First-principles data

clean TiN(100), SiH2I2 adsorbed on a full inhibitor layer of aniline (bound by aniline → C6H6N* + ½ H2; 4.5 per nm²), surface cell area 1.78 nm² / r2SCAN+rVV10 / shortest distance from the molecule's Si to an inhibitor's H: 2.92 Å / elevation of the precursor's Si above the highest non-hydrogen atom of the undisturbed layer: 2.4 Å / q_Bader of the adsorbed molecule: 0.01 e